Within PBE0-D3(BJ)//ωB97X-D3(BJ), the gas-phase dissociative electron attachment e⁻ + Sb(OH)(OiPr)2 → Sb(OH)(OiPr)⁻ + OiPr (remark: not checked against measurements) is found to have a thermochemical threshold E_th(0 K) of 2.10 eV.